First-principles data

* half-Heusler MgAuSn [F-43m], neutral Sn vacancy defect, 24-atom cell, from the pure elements: r²SCAN+rVV10 (remark: doubtful: it includes the strain energy of another functional's geometry) formation energy 1.98 eV